Simulation summary

We ran DFT (PBEsol) on Ga substituting for Cd in CdSnSb2 (R3m) (1 in 7) and found that its substitution energy is -0.32 eV.

We ran PET-OMat-S (machine-learned potential) on TeSe (P4/mmm) and found that its mean atomic volume is 27.8 Å3/atom.

When Sr$_2$MgB$_2$O$_6$(100) surface (No. 12) (slab thickness = 8.0 Å) is calculated with HSE06@PBE, the ionization energy is 5.74 eV.

We ran DFT (PBEsol) on Ga$_6$AsSb$_5$ (No. 8) and found that its cell length a is 14.16 Å, its b lattice parameter is 4.270 Å and its length of lattice vector c is 12.08 Å.

When BaHCl(100) surface (No. 129) (slab thickness = 8.8 Å) is calculated with rSCAN, the computed electronic band gap is 4.11 eV.

When Zn3SSeTe (Cm, monoclinic) is calculated with Stillinger-Weber (force field), the mean atomic volume is 23.8 Å3/atom.

We ran DFT-LDA on ordered Ge$_{2.5}$Si$_{0.5}$N$_4$ (No. 82) and found that its static dielectric constant is 11.2.

We ran PBE+D3(BJ) on the point defect $\mathrm{La_{Ba}}$ (site 1 of 3) in Ba$_3$CdF$_8$ (No. 6) (on 1 of 6 sublattice sites) (remark: doubtful: it includes the strain energy of another functional's geometry) and found that its substitution energy is 0.12 eV.

We ran r2SCAN meta-GGA on W$_3$Zr$_2$Si$_4$ (No. 12) and found that its mean atomic volume is 15.8 Å3/atom.

When rhombohedral Bi(10$\bar{1}$1) surface (slab thickness = 11.3 Å) is calculated with DFT-LDA (remark: doubtful), the density of states within about 0.2 eV of the Fermi energy is 0.139 states/eV per atom.

We ran DFT (PBE) on GaSc$_2$AlB$_2$N$_6$ (No. 8) and found that its computed electronic band gap is 2.12 eV.

We ran PBE+D3(BJ) on Al2InGaAs2Sb2 (Pmm2) (remark: doubtful: the gap is so narrow that the bands may be inverted) and found that its electron band mass is 0.13 m_0.